Computed values

- Ge2Se6Si(22-1) in C2/c, no. 15: r²SCAN+rVV10 (remark: perhaps lowered by a distortion) surface energy 0.4 J/m2
- Ta3W2 in I4/mmm, (105) surface: r²SCAN work function 4.9 eV
- HoPd6Cu6 in Immm, (001) surface: the study of adsorption in HSE06 (starting from r²SCAN's structures) adsorption energy of H by HSE06 -0.63 eV, adsorption energy of CO by HSE06 -1.286 eV, adsorption energy of H less that of CO by HSE06 0.66 eV
- Al2SnTe in I-42d: r²SCAN+rVV10 shear modulus 26 GPa, Young's modulus 66 GPa
- B3Ba5ClO9(010) in C2221, no. 20: r²SCAN (remark: may be polar) surface energy 0.8 J/m2
- Ge3LaNi5 in Cmcm, no. 63: r²SCAN density 8.08 g/cm³, energy above competing phases -20 meV/atom, cohesive energy 4.83 eV/atom, states at Fermi level 0.54 per eV per atom
- CdCu2In2Se5 in Cm, no. 8, neutral vacancy on the Se sublattice, in the selenium-rich limit: r²SCAN+rVV10 formation energy 2.3 eV
- Rb2Te2Zn in Ibam, no. 72: r²SCAN magnetic moment 0.0 μB/atom
- TiW31 in Fm-3m, no. 225: r²SCAN formation energy 0.0 eV/atom
- CdHg2S4Zn in I-4, no. 82, carriers: both: HSE06 least vertical distance from the electrons' band to the next, near its edge, in HSE06, up to 5 eV 2.71 eV, hole mass in HSE06, in the lightest direction 0.79 mₑ, hole mass in HSE06, in the heaviest direction 0.89 mₑ, assured density-of-states mass of the holes in HSE06 1.96 mₑ, complexity factor of the holes in HSE06 3.5, assured complexity factor of the holes in HSE06 3.5
- Mg3Nb2O8 in C2/m, no. 12: HSE06 calculated least direct gap 6.07 eV, calculated band gap with spin-orbit coupling 5.91 eV
- ClGeO3Tb in C2/m, no. 12: r²SCAN (remark: 4f moments left out) magnetic moment 0.0 μB/atom
- BiScSe3 in R3m, no. 160: rev-vdW-DF2 formation energy -1.0 eV/atom
- AlMn4V3 in Pmmm, no. 47, neutral vacancy on the Mn sublattice: r²SCAN change of the net moment by a vacancy -3.75 μB
- B16GePt15 in Cm, no. 8: r²SCAN shear modulus 62 GPa, Young's modulus 168 GPa
- PdRuZr4(001) in P4/mmm, no. 123: r²SCAN surface energy 1.7 J/m2
- Ag2HgSnTe4(101) in I-4, no. 82, alternative slab cut: r²SCAN+rVV10 surface energy 0.4 J/m2
- Ca3MgSi2O8 in P21/c: a search for hops corrected in HSE06 (with a learned potential, which alone relaxed some or all structures) migration barrier for interstitial Cu along the easiest path, by HSE06 0.251 eV
- FePt2Ta in I4/mmm, no. 139: r²SCAN largest atomic moment 2.90 μB, magnetisation 0.51 T, size of the spin polarisation at Fermi level 43 %, lead of parallel spins over the best other order 132 meV per magnetic atom
- Ga7La24O48V in Cm, no. 8: r²SCANh (remark: the magnetic order is undecided) largest atomic moment 1.43 μB, magnetisation 0.02 T
- Ge4InNi2Th4 in C2/m, no. 12: r²SCAN calculated band gap 0.0 eV
- MnO4Rh2 in Fd-3m, no. 227: r²SCAN+rVV10 volume 11 Å³/atom
- Ag4BeGa3(SO4)8 in P1: r²SCANh (remark: the magnetic order is undecided) largest atomic moment 0.51 μB, magnetisation 0.02 T
- BiIn3Te4 in I4/mmm, (100) surface: r²SCAN+rVV10 surface energy 0.4 J/m2